Formula & Symmetry & Method & Remark & Result & experiment \\
\hline
Ba$_{3}$Sb$_{2}$O$_{8}$ & R$\bar{3}$m, No. 166 & r²SCAN & - & total magnetic moment per atom 0.0 Bohr magnetons per atom & - \\
tetragonal BaTiO$_{3}$(100) contacted by Ag(100) & - & r2SCAN+rVV10 with HSE06 band edges & this method failed a lab check: a barrier's change between two metals on one substrate & n-SBH 0.117 eV; p-SBH 3.17 eV & - \\
BiF$_{3}$(010)/NaF(100) & - & r2SCAN+rVV10 & - & separation work 0.347 J m-2; minimum atom–atom distance between film and substrate 2.27 Å; interface dipole (ID) 1.30 eV & - \\
R-3m Ba3P2O8(0001) on R-3m Bi2Te2S(0001) & - & r2SCAN+rVV10 with HSE06 band edges & - & valence-band edge of Ba$_{3}$P$_{2}$O$_{8}$ above that of Bi$_{2}$Te$_{2}$S -0.304 eV; conduction-band edge of Ba$_{3}$P$_{2}$O$_{8}$ above that of Bi$_{2}$Te$_{2}$S 6.52 eV & - \\
hexagonal GaN(10$\bar{1}$0) contacted by Cu(100), coincidence cell 2 & - & r2SCAN+rVV10 with HSE06 band edges & this method failed a lab check: a barrier's change between two metals on one substrate & n-SBH 1.39 eV; p-SBH 1.81 eV & Cu on GaN: Schottky barrier for electrons 0.85 eV (XPS) \\
Nb$_{3}$Ge(110)/Sr$_{3}$P$_{2}$O$_{8}$(01$\bar{1}$2) & - & r2SCAN+rVV10 & this method failed a lab check: work of separation & separation work 1.58 J m-2 & - \\
NbTe$_{4}$(111)/TaB$_{2}$(0001), coincidence cell 2 & - & r2SCAN+rVV10 & - & separation work 2.67 J m-2; minimum atom–atom distance between film and substrate 2.74 Å; contact potential difference Φ(NbTe$_{4}$) − Φ(TaB$_{2}$) -0.465 eV & - \\
vanadium diarsenide(4 0 $\bar{1}$) surface & C2/m, No. 12 & r²SCAN & - & vacuum work function 4.8 eV & - \\